Relaxed structures from a DFT study of Pt on Cd's site in Mg3CdTe4 (P-43m)

They can include metastable forms and reference structures, such as a clean host or a free molecule. Learned potentials proposed many of the starting structures, and made any amorphous part.

A periodic cell (Cd5Mg18PtTe24, charge +2), relaxed in r2SCAN+rVV10:
48
Lattice="6.4584 -6.4584 6.4584 6.4584 -6.4584 -6.4584 6.4584 12.9167 0" pbc="T T T"
Te 8.028 -5.094 -5.089
Te 11.323 5.111 -5.076
Te 11.258 -1.674 -4.841
Te 8.106 1.677 -4.842
Mg 6.444 -3.315 -3.367
Mg 12.915 3.319 -3.369
Mg 9.749 -6.577 -3.27
Mg 9.682 0.002 -3.261
Mg 9.606 6.588 -3.259
Te 4.879 -4.852 -1.684
Te 11.211 -4.845 -1.67
Te 8.107 -1.74 -1.744
Te 11.265 1.738 -1.743
Te 8.155 4.843 -1.664
Te 14.498 4.844 -1.69
Te 14.425 -1.595 -1.619
Te 4.953 1.592 -1.607
Te 1.754 -1.559 -1.34
Te 17.633 1.558 -1.316
Mg 16.066 -3.199 -0.1
Mg 3.307 3.205 -0.107
Cd 6.463 -6.464 0.03
Cd 12.896 -6.405 -0.012
Mg 9.665 -3.243 0.017
Cd 6.562 -0.115 0.004
Cd 12.812 0.103 -0.006
Mg 9.708 3.244 0.018
Cd 6.479 6.406 -0.001
Mg 3.421 -3.347 0.11
Mg 15.954 3.342 0.118
Te 11.267 -8.083 1.629
Te 11.261 -1.616 1.623
Te 8.112 1.618 1.625
Te 8.106 8.092 1.635
Te 8.101 -4.869 1.694
Te 4.967 -1.749 1.725
Te 14.391 1.749 1.722
Te 11.269 4.874 1.694
Mg 12.934 -3.186 3.211
Mg 9.69 0.004 3.245
Mg 6.433 3.186 3.207
Mg 9.776 -6.405 3.271
Mg 9.609 6.418 3.279
Mg 6.527 -3.358 3.403
Mg 12.841 3.361 3.401
Te 8.093 -1.63 4.878
Te 11.283 1.634 4.887
Pt 12.918 6.44 6.261

A periodic cell (Cd5Mg18PtTe24, charge +2, atomic moments summing to 1.3 μB), relaxed in r2SCAN+rVV10:
48
Lattice="6.4584 -6.4584 6.4584 6.4584 -6.4584 -6.4584 6.4584 12.9167 0" pbc="T T T"
Pt 6.454 -6.453 -6.42
Te 8.048 -4.881 -5.09
Te 11.317 4.889 -5.094
Te 11.305 -1.625 -4.826
Te 8.064 1.628 -4.825
Mg 9.695 -6.519 -3.306
Mg 6.433 -3.232 -3.306
Mg 12.935 3.235 -3.308
Mg 9.677 6.523 -3.307
Mg 9.686 0.003 -3.25
Te 4.853 -4.841 -1.694
Te 11.214 -4.843 -1.69
Te 8.123 -1.712 -1.698
Te 11.254 1.712 -1.697
Te 8.158 4.842 -1.693
Te 14.52 4.84 -1.699
Te 14.467 -1.606 -1.609
Te 4.908 1.604 -1.604
Te 17.8 1.572 -1.343
Te 8.021 11.351 -1.346
Mg 16.025 -3.316 -0.117
Mg 3.349 3.316 -0.116
Cd 12.851 -6.426 -0.007
Mg 9.68 -3.265 0.016
Cd 6.547 -0.077 -0.001
Cd 12.827 0.07 -0.004
Mg 9.692 3.264 0.013
Cd 6.525 6.424 -0.007
Cd 12.917 6.456 0.006
Mg 3.337 -3.331 0.08
Mg 16.034 3.334 0.086
Te 11.267 -1.638 1.62
Te 8.104 1.64 1.62
Te 11.222 -8.044 1.68
Te 8.084 -4.861 1.676
Te 4.898 -1.705 1.673
Te 14.468 1.705 1.671
Te 11.286 4.862 1.676
Te 8.148 8.052 1.679
Mg 12.923 -3.202 3.217
Mg 9.685 0 3.205
Mg 6.445 3.203 3.215
Mg 9.673 -6.407 3.334
Mg 6.529 -3.273 3.322
Mg 12.841 3.269 3.321
Mg 9.7 6.411 3.331
Te 8.08 -1.59 4.854
Te 11.292 1.586 4.856

A periodic cell (Cd5Mg18PtTe24, charge +4), relaxed in r2SCAN+rVV10:
48
Lattice="6.4584 -6.4584 6.4584 6.4584 -6.4584 -6.4584 6.4584 12.9167 0" pbc="T T T"
Pt 12.906 6.465 -6.421
Te 7.999 -4.953 -5.02
Te 11.371 4.962 -5.009
Te 8.089 1.657 -4.834
Mg 9.693 -0.001 -3.292
Mg 9.768 -6.544 -3.206
Mg 6.38 -3.175 -3.229
Mg 12.991 3.175 -3.233
Mg 9.608 6.553 -3.202
Te 4.83 -4.82 -1.663
Te 11.237 -4.796 -1.664
Te 8.133 -1.676 -1.71
Te 11.26 1.666 -1.708
Te 8.141 4.79 -1.673
Te 14.556 4.811 -1.674
Te 14.484 -1.591 -1.608
Te 4.897 1.58 -1.605
Te 1.5 -1.453 -1.451
Te 17.849 1.461 -1.454
Mg 16.048 -3.292 -0.125
Mg 3.329 3.291 -0.138
Cd 12.878 -6.384 -0.014
Mg 9.688 -3.205 0.005
Cd 6.563 -0.059 -0.008
Cd 12.819 0.043 -0.003
Mg 9.689 3.195 -0.008
Cd 6.506 6.376 -0.017
Cd 12.922 6.448 -0.033
Mg 3.298 -3.289 0.077
Mg 16.08 3.286 0.083
Te 11.258 -8.05 1.629
Te 8.072 -4.842 1.611
Te 4.877 -1.665 1.637
Te 11.263 -1.623 1.65
Te 8.115 1.622 1.646
Te 14.491 1.666 1.643
Te 4.828 4.794 1.618
Te 11.296 4.836 1.606
Te 8.113 8.056 1.622
Mg 9.721 -6.344 3.206
Mg 6.56 -3.224 3.23
Mg 12.908 -3.215 3.207
Mg 6.463 3.21 3.206
Mg 12.801 3.215 3.231
Mg 9.65 6.342 3.199
Mg 9.684 -0.003 3.25
Te 8.05 -1.606 4.869
Te 11.317 1.6 4.878

A periodic cell (Cd5Mg18PtTe24), relaxed in r2SCAN+rVV10:
48
Lattice="6.4584 -6.4584 6.4584 6.4584 -6.4584 -6.4584 6.4584 12.9167 0" pbc="T T T"
Te 8.095 -4.814 -5.191
Te 11.293 4.842 -5.206
Te 8.037 1.589 -4.829
Mg 9.622 -6.445 -3.443
Mg 6.484 -3.275 -3.43
Mg 12.902 3.303 -3.44
Mg 9.77 6.472 -3.449
Mg 9.693 0.013 -3.223
Te 8.037 -8.033 -1.762
Te 4.893 -4.865 -1.756
Te 11.183 -4.852 -1.719
Te 8.096 -1.717 -1.709
Te 11.297 1.741 -1.716
Te 8.214 4.872 -1.724
Te 14.488 -1.645 -1.619
Te 4.907 1.661 -1.609
Te 11.267 -11.251 -1.259
Te 1.666 -1.646 -1.26
Mg 16.049 -3.349 -0.082
Mg 3.348 3.369 -0.071
Cd 12.802 -6.455 -0.018
Cd 6.471 -6.448 0.002
Mg 9.647 -3.284 0.016
Cd 6.514 -0.067 -0.014
Cd 12.877 0.08 -0.028
Mg 9.748 3.305 0.013
Cd 6.603 6.471 -0.015
Mg 3.406 -3.363 0.056
Mg 15.982 3.382 0.053
Te 11.279 -1.643 1.584
Te 8.117 1.664 1.584
Te 4.899 4.897 1.632
Te 11.172 -8.022 1.706
Te 8.073 -4.857 1.733
Te 4.923 -1.707 1.694
Te 14.463 1.725 1.684
Te 11.324 4.874 1.73
Te 8.219 8.045 1.714
Mg 12.952 -3.19 3.214
Mg 9.698 0.009 3.169
Mg 6.439 3.207 3.209
Mg 9.626 -6.448 3.447
Mg 6.46 -3.305 3.425
Mg 12.935 3.319 3.425
Mg 9.773 6.464 3.444
Te 8.092 -1.558 4.829
Te 11.305 1.569 4.83
Pt 6.47 -6.442 6.416

A periodic cell (Cd5Mg18PtTe24, atomic moments summing to 1.4 μB), relaxed in r2SCAN+rVV10 with forces of up to 0.15 eV/Å left:
48
Lattice="6.4584 -6.4584 6.4584 6.4584 -6.4584 -6.4584 6.4584 12.9167 0" pbc="T T T"
Te 7.932 -5.001 -5.018
Te 11.432 5.007 -5.017
Te 11.268 -1.661 -4.838
Te 8.099 1.663 -4.839
Mg 9.634 -6.478 -3.316
Mg 6.455 -3.291 -3.324
Mg 12.914 3.296 -3.325
Mg 9.732 6.482 -3.314
Mg 12.904 -3.243 -3.229
Mg 9.685 0.003 -3.247
Te 4.849 -4.841 -1.656
Te 11.22 -4.842 -1.675
Te 8.094 -1.69 -1.692
Te 11.279 1.693 -1.691
Te 8.149 4.842 -1.675
Te 14.525 4.84 -1.656
Te 14.517 -1.637 -1.611
Te 4.855 1.638 -1.607
Te 1.679 -1.656 -1.457
Te 17.7 1.65 -1.444
Cd 6.458 -6.459 0.019
Cd 12.885 -6.434 -0.01
Mg 9.663 -3.253 0.014
Mg 16.178 -3.176 0.01
Cd 6.489 -0.05 -0.012
Cd 12.883 0.047 -0.014
Mg 3.191 3.178 0.009
Mg 9.707 3.254 0.014
Cd 6.488 6.432 -0.007
Mg 3.311 -3.305 0.066
Mg 16.062 3.303 0.068
Te 11.27 -1.629 1.623
Te 8.099 1.632 1.623
Te 11.259 -8.052 1.668
Te 8.084 -4.84 1.691
Te 4.876 -1.672 1.68
Te 14.491 1.673 1.677
Te 11.286 4.843 1.69
Te 8.112 8.057 1.67
Mg 12.922 -3.213 3.229
Mg 9.686 0.003 3.238
Mg 9.668 -6.462 3.323
Mg 6.452 -3.282 3.339
Mg 12.916 3.281 3.336
Mg 9.707 6.467 3.326
Te 8.097 -1.625 4.855
Te 11.276 1.626 4.859
Pt 12.92 6.451 6.197

A periodic cell (Cd5Mg18PtTe24, charge -1, atomic moments summing to 0.7 μB), relaxed in r2SCAN+rVV10 with forces of up to 0.12 eV/Å left:
48
Lattice="6.4584 -6.4584 6.4584 6.4584 -6.4584 -6.4584 6.4584 12.9167 0" pbc="T T T"
Te 8.033 -4.862 -5.052
Te 11.324 4.871 -5.016
Te 11.309 -1.593 -4.808
Te 8.05 1.61 -4.822
Mg 9.603 -6.421 -3.372
Mg 6.488 -3.285 -3.361
Mg 12.88 3.296 -3.341
Mg 9.755 6.437 -3.341
Mg 12.908 -3.229 -3.221
Mg 9.678 0.015 -3.209
Mg 6.481 3.252 -3.214
Te 8.07 -8.063 -1.691
Te 4.863 -4.841 -1.687
Te 11.219 -4.837 -1.679
Te 8.082 -1.678 -1.665
Te 11.291 1.684 -1.653
Te 14.541 -1.644 -1.614
Te 4.855 1.661 -1.607
Te 8.15 4.855 -1.649
Te 11.337 -11.298 -1.401
Te 1.628 -1.597 -1.411
Mg 9.64 -9.638 -0.003
Cd 12.846 -6.467 -0.015
Cd 6.474 -6.447 0.005
Mg 3.294 -3.272 0.005
Mg 16.131 -3.257 0.023
Mg 9.665 -3.249 0.017
Cd 6.466 -0.039 0.005
Cd 12.929 0.047 0.001
Mg 3.25 3.272 0.015
Mg 9.729 3.276 0.032
Cd 6.532 6.484 0.031
Te 11.29 -1.631 1.622
Te 8.103 1.649 1.625
Te 11.221 -8.057 1.676
Te 8.09 -4.829 1.7
Te 4.863 -1.67 1.679
Te 14.524 1.687 1.676
Te 11.313 4.858 1.705
Te 8.169 8.081 1.703
Mg 9.711 0.022 3.223
Mg 9.637 -6.477 3.368
Mg 6.433 -3.281 3.36
Mg 12.972 3.311 3.366
Mg 9.775 6.505 3.385
Te 8.107 -1.594 4.829
Te 11.303 1.625 4.848
Pt 12.916 6.438 6.433

A periodic cell (Cd5Mg18PtTe24, charge +1, atomic moments summing to 0.7 μB), relaxed in r2SCAN+rVV10:
48
Lattice="6.4584 -6.4584 6.4584 6.4584 -6.4584 -6.4584 6.4584 12.9167 0" pbc="T T T"
Te 7.975 -4.938 -5.154
Te 11.411 4.967 -5.155
Te 8.086 1.65 -4.839
Mg 9.653 -6.481 -3.387
Mg 6.445 -3.259 -3.384
Mg 12.943 3.283 -3.384
Mg 9.737 6.505 -3.384
Mg 9.696 0.01 -3.251
Te 8.048 -8.039 -1.726
Te 4.888 -4.861 -1.723
Te 11.189 -4.84 -1.712
Te 8.105 -1.714 -1.725
Te 11.292 1.73 -1.725
Te 8.204 4.857 -1.714
Te 14.489 -1.629 -1.61
Te 4.907 1.645 -1.603
Te 11.225 -11.222 -1.295
Te 1.712 -1.68 -1.31
Mg 16.108 -3.263 -0.075
Mg 3.285 3.283 -0.075
Cd 6.47 -6.449 0.015
Cd 12.847 -6.4 -0.016
Mg 9.658 -3.261 0.012
Cd 6.542 -0.059 -0.018
Cd 12.861 0.077 -0.022
Mg 9.738 3.28 0.01
Cd 6.555 6.42 -0.011
Mg 9.512 -9.505 0.111
Mg 3.423 -3.391 0.105
Te 11.273 -1.629 1.6
Te 8.122 1.654 1.603
Te 4.847 4.83 1.619
Te 11.215 -8.001 1.688
Te 8.078 -4.845 1.716
Te 4.927 -1.695 1.686
Te 14.462 1.716 1.686
Te 11.316 4.866 1.713
Te 8.179 8.028 1.692
Mg 12.941 -3.188 3.213
Mg 9.696 0.01 3.204
Mg 6.446 3.209 3.212
Mg 9.66 -6.417 3.387
Mg 6.487 -3.278 3.387
Mg 12.898 3.293 3.385
Mg 9.737 6.44 3.388
Te 8.088 -1.571 4.854
Te 11.305 1.586 4.86
Pt 6.472 -6.451 6.186

A periodic cell (Cd5Mg18PtTe24, charge +1, atomic moments summing to 2 μB), relaxed in r2SCAN+rVV10:
48
Lattice="6.4584 -6.4584 6.4584 6.4584 -6.4584 -6.4584 6.4584 12.9167 0" pbc="T T T"
Pt 6.454 -6.454 -6.445
Te 7.993 -4.934 -4.932
Te 11.378 4.937 -4.933
Te 11.275 -1.657 -4.838
Te 8.095 1.658 -4.837
Mg 9.686 0.001 -3.26
Mg 9.682 -6.508 -3.247
Mg 6.426 -3.241 -3.249
Mg 12.943 3.242 -3.249
Mg 9.69 6.511 -3.248
Te 11.246 -4.832 -1.665
Te 8.108 -1.67 -1.681
Te 11.266 1.669 -1.679
Te 8.126 4.83 -1.669
Te 4.811 -4.803 -1.626
Te 14.517 -1.621 -1.62
Te 4.857 1.62 -1.617
Te 14.561 4.804 -1.629
Te 1.522 -1.522 -1.512
Te 17.844 1.527 -1.515
Mg 9.692 -9.692 0.036
Cd 6.457 -6.459 0
Cd 12.889 -6.432 -0.001
Mg 9.69 -3.233 -0.002
Mg 16.138 -3.217 -0.034
Cd 6.503 -0.041 -0.007
Cd 12.871 0.036 -0.006
Mg 3.235 3.217 -0.035
Mg 9.681 3.232 -0.003
Cd 6.485 6.428 -0.003
Mg 9.679 9.694 0.036
Te 8.095 -4.832 1.633
Te 11.273 -1.627 1.632
Te 8.097 1.629 1.632
Te 11.274 4.834 1.632
Te 11.257 -8.073 1.658
Te 4.849 -1.667 1.652
Te 14.519 1.67 1.653
Te 8.111 8.078 1.656
Mg 12.916 -3.216 3.221
Mg 9.685 0.001 3.235
Mg 6.453 3.217 3.222
Mg 9.677 -6.419 3.264
Mg 6.501 -3.251 3.258
Mg 12.868 3.253 3.259
Mg 9.693 6.423 3.261
Te 8.083 -1.624 4.848
Te 11.29 1.622 4.849

A periodic cell (Cd5Mg18PtTe24, charge +3, atomic moments summing to 0.6 μB), relaxed in r2SCAN+rVV10:
48
Lattice="6.4584 -6.4584 6.4584 6.4584 -6.4584 -6.4584 6.4584 12.9167 0" pbc="T T T"
Te 8.057 -5.033 -5.066
Te 11.303 5.041 -5.057
Te 11.272 -1.661 -4.834
Te 8.092 1.663 -4.833
Mg 6.434 -3.261 -3.309
Mg 9.684 0.003 -3.267
Mg 12.932 3.262 -3.309
Mg 9.771 -6.581 -3.224
Mg 9.594 6.586 -3.217
Te 4.866 -4.835 -1.674
Te 11.227 -4.83 -1.665
Te 8.13 -1.725 -1.726
Te 11.246 1.722 -1.724
Te 8.141 4.827 -1.663
Te 14.512 4.83 -1.68
Te 14.429 -1.582 -1.61
Te 4.947 1.579 -1.6
Te 1.641 -1.488 -1.379
Te 17.728 1.496 -1.37
Mg 16.025 -3.254 -0.128
Mg 3.346 3.258 -0.134
Cd 12.892 -6.401 -0.015
Mg 9.677 -3.244 0.018
Cd 6.583 -0.101 0.003
Cd 12.793 0.093 -0.003
Mg 9.696 3.242 0.016
Cd 6.484 6.4 -0.007
Cd 12.919 6.453 0.022
Mg 3.377 -3.321 0.103
Mg 15.998 3.323 0.111
Te 11.273 -8.081 1.627
Te 11.258 -1.623 1.631
Te 8.114 1.627 1.632
Te 8.1 8.091 1.627
Te 8.096 -4.866 1.671
Te 4.941 -1.718 1.693
Te 14.425 1.717 1.691
Te 11.273 4.867 1.671
Mg 9.776 -6.381 3.243
Mg 12.923 -3.191 3.208
Mg 9.687 0.002 3.234
Mg 6.442 3.193 3.206
Mg 9.603 6.391 3.245
Mg 6.55 -3.314 3.344
Mg 12.818 3.31 3.342
Te 8.085 -1.617 4.872
Te 11.287 1.617 4.88
Pt 12.911 6.456 6.417

A periodic cell (Cd5Mg18PtTe24, charge +2), relaxed in r2SCAN+rVV10:
48
Lattice="6.4584 -6.4584 6.4584 6.4584 -6.4584 -6.4584 6.4584 12.9167 0" pbc="T T T"
Te 7.907 -5.029 -5.122
Te 11.451 5.033 -5.124
Mg 6.396 -3.252 -3.362
Mg 12.964 3.249 -3.365
Mg 9.678 -6.539 -3.35
Mg 9.682 -0.002 -3.279
Mg 9.689 6.543 -3.346
Te 11.27 1.719 -1.75
Te 4.881 -4.874 -1.712
Te 11.183 -4.845 -1.726
Te 8.098 -1.724 -1.749
Te 8.183 4.835 -1.728
Te 14.495 4.861 -1.72
Te 14.468 -1.624 -1.624
Te 4.897 1.611 -1.623
Te 1.706 -1.682 -1.33
Te 17.673 1.674 -1.304
Mg 16.108 -3.243 -0.118
Mg 3.263 3.238 -0.119
Cd 12.865 -6.379 -0.04
Mg 9.654 -3.261 -0.009
Cd 6.536 -0.082 -0.032
Cd 12.829 0.072 -0.037
Mg 9.711 3.252 -0.009
Cd 6.517 6.369 -0.029
Cd 12.921 6.45 0.015
Mg 15.963 3.41 0.108
Mg 9.863 9.496 0.103
Te 11.23 -8.007 1.647
Te 14.56 -4.787 1.598
Te 11.259 -1.634 1.588
Te 8.104 1.63 1.592
Te 4.803 4.784 1.597
Te 8.073 -4.853 1.684
Te 4.909 -1.716 1.659
Te 14.451 1.707 1.656
Te 11.293 4.848 1.681
Te 8.141 8.005 1.656
Mg 12.92 -3.198 3.192
Mg 9.685 -0.001 3.196
Mg 6.439 3.193 3.191
Mg 9.673 -6.413 3.321
Mg 6.501 -3.281 3.34
Mg 12.858 3.267 3.334
Mg 9.697 6.4 3.329
Te 8.073 -1.593 4.846
Te 11.302 1.582 4.856
Pt 12.923 6.449 6.152

A periodic cell (Cd5Mg18PtTe24, charge +2), relaxed in r2SCAN+rVV10:
48
Lattice="6.4584 -6.4584 6.4584 6.4584 -6.4584 -6.4584 6.4584 12.9167 0" pbc="T T T"
Te 8.173 -5.113 -5.048
Te 11.196 5.115 -5.018
Te 11.279 -1.679 -4.831
Te 8.123 1.654 -4.828
Mg 6.509 -3.357 -3.357
Mg 12.893 3.33 -3.346
Mg 9.826 -6.633 -3.191
Mg 9.703 -0.012 -3.247
Mg 6.512 3.269 -3.235
Mg 9.562 6.626 -3.173
Te 4.889 -4.823 -1.653
Te 8.143 -1.759 -1.725
Te 11.268 1.73 -1.721
Te 14.529 4.796 -1.658
Te 11.254 -4.86 -1.624
Te 14.398 -1.582 -1.614
Te 5.021 1.565 -1.608
Te 8.148 4.84 -1.616
Te 1.751 -1.427 -1.379
Te 17.696 1.416 -1.352
Mg 16.025 -3.194 -0.093
Mg 3.379 3.175 -0.107
Cd 6.486 -6.468 0.028
Cd 12.95 -6.45 -0.004
Mg 9.705 -3.244 0.045
Cd 6.608 -0.133 0.032
Cd 12.815 0.113 0.031
Mg 9.712 3.227 0.042
Cd 6.469 6.428 0.014
Pt 6.473 12.87 -0.006
Mg 3.395 -3.268 0.102
Mg 16.026 3.242 0.102
Te 11.32 -8.149 1.617
Te 8.098 8.136 1.63
Te 8.151 -4.9 1.689
Te 11.283 -1.614 1.663
Te 8.134 1.603 1.664
Te 11.268 4.885 1.684
Te 5.016 -1.782 1.754
Te 14.39 1.773 1.753
Mg 9.872 -6.418 3.234
Mg 6.438 3.175 3.221
Mg 9.566 6.404 3.244
Mg 9.714 0 3.292
Mg 6.571 -3.426 3.413
Mg 12.844 3.413 3.417
Te 8.13 -1.682 4.888
Te 11.291 1.672 4.907

A periodic cell (Cd5Mg18PtTe24, atomic moments summing to 1.4 μB), relaxed in r2SCAN+rVV10:
48
Lattice="6.4584 -6.4584 6.4584 6.4584 -6.4584 -6.4584 6.4584 12.9167 0" pbc="T T T"
Pt 12.899 6.304 -6.325
Te 8.08 -4.946 -5.009
Te 11.213 4.876 -4.852
Te 11.291 -1.647 -4.829
Te 8.093 1.613 -4.845
Mg 9.69 -6.503 -3.295
Mg 6.495 -3.325 -3.322
Mg 12.912 3.269 -3.279
Mg 9.693 -0.008 -3.239
Mg 6.502 3.237 -3.238
Mg 9.659 6.489 -3.204
Te 11.271 -4.855 -1.678
Te 8.106 -1.699 -1.69
Te 11.294 1.65 -1.664
Te 8.131 -8.129 -1.647
Te 4.844 -4.814 -1.637
Te 14.534 -1.619 -1.641
Te 4.914 1.615 -1.63
Te 8.112 4.823 -1.61
Te 1.644 -1.449 -1.531
Cd 6.492 -6.468 -0.014
Cd 12.913 -6.485 -0.029
Mg 3.25 -3.189 -0.001
Mg 9.72 -3.235 -0.021
Mg 16.118 -3.232 -0.02
Cd 6.508 -0.074 0.007
Cd 12.929 0.045 0.013
Mg 3.28 3.203 -0.038
Mg 9.722 3.226 0.012
Mg 16.185 3.163 -0.002
Cd 6.488 6.466 0.033
Te 11.297 -8.124 1.625
Te 8.143 -4.842 1.621
Te 11.308 -1.634 1.625
Te 8.125 1.612 1.628
Te 11.309 4.841 1.646
Te 4.899 -1.713 1.684
Te 14.525 1.692 1.687
Te 8.144 8.109 1.658
Mg 9.758 -6.44 3.228
Mg 9.738 0.01 3.236
Mg 6.472 3.212 3.215
Mg 6.523 -3.33 3.304
Mg 12.949 3.338 3.323
Mg 9.74 6.462 3.28
Te 8.138 -1.64 4.817
Te 11.322 1.655 4.848
Te 11.446 7.924 4.989

A periodic cell (Cd5Mg18PtTe24, charge -2), relaxed in r2SCAN+rVV10:
48
Lattice="6.4584 -6.4584 6.4584 6.4584 -6.4584 -6.4584 6.4584 12.9167 0" pbc="T T T"
Pt 5.758 -5.565 -5.655
Te 8.226 -4.95 -4.914
Te 11.435 4.91 -4.884
Te 8.145 1.683 -4.831
Mg 6.169 -3.655 -3.665
Mg 9.912 6.613 -3.411
Mg 9.667 -6.528 -3.18
Mg 9.645 -0.055 -3.217
Mg 12.955 3.315 -3.21
Te 7.958 -1.789 -1.844
Te 11.298 -4.804 -1.66
Te 11.271 1.639 -1.679
Te 4.852 1.674 -1.667
Te 8.181 4.929 -1.746
Te 14.567 -1.632 -1.648
Te 8.225 -8.226 -1.498
Te 4.818 -4.805 -1.517
Mg 9.613 -3.192 -0.1
Mg 3.145 -3.097 -0.064
Cd 6.501 -0.075 -0.131
Mg 9.689 3.288 -0.063
Cd 6.533 6.5 -0.059
Cd 6.538 -6.501 -0.013
Cd 12.94 -6.411 0.006
Mg 16.233 -3.129 0.043
Cd 12.907 0.015 -0.023
Mg 3.247 3.235 0.012
Mg 9.974 -9.944 0.163
Te 8.098 1.632 1.549
Te 8.131 -4.802 1.628
Te 4.857 -1.614 1.613
Te 11.253 -1.646 1.59
Te 11.282 4.826 1.633
Te 4.873 4.873 1.6
Te 8.116 8.133 1.64
Te 11.255 -7.971 1.657
Te 14.482 1.655 1.661
Mg 6.464 -3.216 3.226
Mg 12.953 -3.178 3.22
Mg 9.703 0.04 3.199
Mg 6.478 3.227 3.18
Mg 9.599 -6.5 3.335
Mg 12.998 3.355 3.313
Mg 9.724 6.512 3.25
Te 4.973 -4.902 4.811
Te 8.12 -1.602 4.819
Te 11.286 1.678 4.804
Te 7.935 -7.904 4.978

A periodic cell (Cd5Mg18PtTe24, charge +2), relaxed in r2SCAN+rVV10:
48
Lattice="6.4584 -6.4584 6.4584 6.4584 -6.4584 -6.4584 6.4584 12.9167 0" pbc="T T T"
Te 8.151 -5.102 -5.09
Te 11.205 5.105 -5.074
Mg 6.486 -3.352 -3.4
Mg 12.881 3.347 -3.4
Mg 9.687 -0.002 -3.264
Mg 9.805 -6.61 -3.234
Mg 9.561 6.614 -3.227
Te 8.111 -1.751 -1.761
Te 11.267 1.742 -1.759
Te 4.87 -4.823 -1.694
Te 11.226 -4.846 -1.654
Te 8.147 4.841 -1.651
Te 14.504 4.819 -1.701
Te 14.387 -1.598 -1.639
Te 4.995 1.592 -1.632
Te 1.731 -1.439 -1.372
Te 17.646 1.444 -1.358
Mg 16.012 -3.223 -0.132
Mg 3.362 3.22 -0.138
Cd 6.46 -6.462 -0.003
Cd 12.895 -6.44 -0.016
Mg 9.665 -3.235 0.012
Cd 6.574 -0.126 -0.007
Cd 12.806 0.116 -0.01
Mg 9.713 3.231 0.012
Cd 6.482 6.433 -0.009
Mg 3.405 -3.278 0.084
Mg 15.968 3.278 0.089
Te 11.272 -8.133 1.611
Te 14.557 -4.807 1.605
Te 11.262 -1.61 1.618
Te 8.117 1.608 1.619
Te 4.814 4.799 1.605
Te 8.103 8.135 1.612
Te 8.112 -4.885 1.667
Te 5.003 -1.77 1.733
Te 14.364 1.768 1.731
Te 11.261 4.884 1.667
Mg 9.827 -6.389 3.227
Mg 12.955 -3.176 3.185
Mg 9.69 -0.001 3.245
Mg 6.42 3.172 3.185
Mg 9.558 6.395 3.231
Mg 6.538 -3.42 3.412
Mg 12.832 3.415 3.411
Te 8.094 -1.655 4.866
Te 11.283 1.651 4.873
Pt 12.912 6.446 6.404

A periodic cell (Cd5Mg18PtTe24, charge -2), relaxed in r2SCAN+rVV10:
48
Lattice="6.4584 -6.4584 6.4584 6.4584 -6.4584 -6.4584 6.4584 12.9167 0" pbc="T T T"
Te 7.973 -4.915 -4.901
Te 11.401 4.925 -4.892
Te 11.283 -1.627 -4.826
Te 8.098 1.647 -4.828
Mg 9.607 -6.395 -3.277
Mg 6.505 -3.279 -3.268
Mg 12.887 3.3 -3.266
Mg 9.776 6.422 -3.273
Mg 12.919 -3.205 -3.206
Mg 9.692 0.014 -3.22
Mg 6.464 3.226 -3.206
Te 8.122 -8.106 -1.619
Te 4.814 -4.79 -1.618
Te 11.284 -4.827 -1.631
Te 8.088 -1.616 -1.623
Te 14.598 -1.634 -1.633
Te 11.302 1.638 -1.623
Te 4.79 1.656 -1.627
Te 8.103 4.844 -1.632
Mg 9.772 -9.757 -0.063
Mg 3.161 -3.146 -0.056
Cd 12.912 -6.492 0.013
Cd 6.469 -6.448 -0.02
Mg 9.68 -3.234 0.007
Cd 6.421 0.012 0.01
Cd 12.966 0.003 0.006
Mg 9.708 3.254 0.007
Cd 6.476 6.504 0.015
Pt 6.469 12.9 0.011
Mg 16.233 -3.155 0.083
Mg 3.15 3.173 0.088
Te 4.798 -1.617 1.649
Te 11.29 -1.628 1.64
Te 14.587 1.636 1.644
Te 8.095 1.651 1.642
Te 11.272 -8.103 1.656
Te 8.097 -4.813 1.655
Te 11.29 4.838 1.652
Te 8.115 8.119 1.659
Mg 9.63 -6.523 3.285
Mg 6.381 -3.269 3.269
Mg 9.693 0.011 3.253
Mg 13 3.287 3.263
Mg 9.764 6.548 3.289
Te 8.101 -1.651 4.817
Te 11.289 1.669 4.819
Te 4.959 -4.922 4.924
Te 14.445 4.926 4.909
